{"compound": "alpha-cristobalite SiO₂ (101) surface carrying 4.9 × 10¹⁴ single silanols/cm²", "system": "band of the skeletal bend at CH bonded to two C and Hf (the lower in wavenumber of 2 such; 2 modes per cell) at the reacting site after the step O-H* + Hf(MeCp)2Me(OMe) → O-Hf(MeCp)2(OMe)* + CH4, 1.6 nm² per periodic cell", "method": "r2SCAN+rVV10", "remark": "not checked against measurements; the product may have lower forms", "IR intensity per cell with the field normal to the surface [km/mol]": 0.3}
{"compound": "otherwise hydrogen-covered silicon (110) face", "system": "band of the Si-Cl stretch of Cl bonded to Si (mixed with the motion of the slab's own bonds; one mode per cell) at the reacting site before the step Cl* + H* → HCl(g) (at two bonded surface atoms (Si-Cl and Ge-H)), 1.3 nm² per periodic cell", "method": "rev-vdW-DF2", "remark": "not checked against measurements", "IR intensity per cell with the field normal to the surface [km/mol]": 14}